A (0001)-oriented surface of CsInZr2O6 (P-31m) was studied in r2SCAN+rVV10, where its E_vac − E_VBM equals 4.63 eV.

Within r2SCAN+U, Ba2NiF6 (I4/mmm) is found to have a cell volume per atom of 14.9 Å^3/atom.